Formula, Symmetry, Case, Theory, Remark, Formation energy from the elements [eV/atom]
Hf4AgIn3, I4/mmm, -, mBEEF, doubtful: it includes the strain energy of another functional's geometry, -0.21
cubic perovskite AgZnF3, -, -, PBEsol, -, -1.66
Nb3Ir3Ge2Si, P-62m, -, r²SCAN, -, -0.63
SnMo3Se2Te6, P3m1, -, r²SCAN+rVV10, -, -0.26
CsKWBr6, F-43m, -, PET-OMat-S (machine-learned potential), -, -1.22
Sc6Ru3Ir2, Immm, -, SevenNet-l3i5 (machine-learned potential), -, -0.70
TiCrAs2, Pmc21, -, PET-OMat-S (machine-learned potential), -, -0.52
LaIrGa5, P4/mmm, -, PBEsol, -, -0.57
MnCu2Ga, Fm-3m, started as I4/mmm, MACE-MPA-0 (machine-learned potential), -, -0.05
PbSn5Te6, C2/m, -, HSE06, doubtful: it includes the strain energy of another functional's geometry, -0.30
KPbCoH6, Cm, -, PBEsol, -, -0.07
Co2NiPd3, P3m1, -, PBEsol, -, 0.08
Ag2InGaO4, P-31m, -, r²SCAN, -, -1.34
Sb2AsO2, C2/m, -, r²SCAN+D3(BJ), -, -0.83
Rb2IrCl2Br4, I4/mmm, -, r²SCAN, -, -1.31
Nb4GaS8, F-43m, -, PBEsol, -, -1.10
LuPd2Sb, Fm-3m, -, PBEsol, -, -0.85
SrRh2S6, P-31m, -, r²SCAN, -, -0.63
VPt2S2Se4, P3m1, spins ferromagnetic, r²SCAN-L, doubtful: it includes the strain energy of another functional's geometry, -0.51
ZrCrN2, P-6, -, r²SCAN, -, -0.96
TaRuNiSi3, R3m, -, PET-OMat-S (machine-learned potential), -, -0.35
Al7P5As2, R3m, -, PBEsol, -, -0.53
TiBi, P63/mmc, started as P63/mmc, HSE06, doubtful: it includes the strain energy of another functional's geometry, -0.07
ZrPd2CoSi4, Pm, -, MACE-MPA-0 (machine-learned potential), doubtful: it relaxed to a cell whose proportions differ from the given one's by over 8%, -0.54